Computed values

At the PBEsol+D3(BJ) level, Tl4H4TeSe3 (space group P1, No. 1) (remark: doubtful: it includes the strain energy of another functional's geometry) shows a formation energy referenced to the P-1 phases of TlHSe and TlHTe of 3.071 meV/atom. According to r2SCAN+rVV10, Tl2H2TeSe (space group P-1, No. 2) (remark: doubtful: it includes the strain energy of another functional's geometry) has a formation energy referenced to the P-1 phases of TlHSe and TlHTe of 4.453 meV/atom.